A two-dimensional crystal of WSSe (R3m) (2L) was studied in PBE+D3(BJ) (remark: doubtful), where its electron affinity equals 3.27 eV.

Within optB88-vdW, the (010) surface of MgZn2S3 (Cm) (17.2 Å film) is found to have a surface formation energy of 0.74 J m⁻².

Within LDA, a two-dimensional crystal of Sb₂SSeTe (R3m) (1 layer thick) (remark: doubtful) is found to have an ionization potential of 5.94 eV.

Zn₇CdS₄Se₃Te (Pm) was studied in PET-OMAD-S (machine-learned potential), where its bulk modulus equals 64 GPa.